DFT results

unsupported (001) nanosheet comprising 6 cationic layers of orthorhombic Pca21-HfO2, polar axis c, 1×2 cell, with 2 × (OH⁻ added on the positive face and H⁺ added on the negative face), doped with 2 Al for Hf and 1 O vacancy per 52 Å² cell, dopants in the outermost cation layer at the polarization's positive face
functional: r2SCAN on r2SCAN+rVV10 geometries
remark: not checked against measurements; includes a lasting rearrangement of the host
solution energy (taking up corundum and giving off monoclinic HfO2): 0.253 eV per Al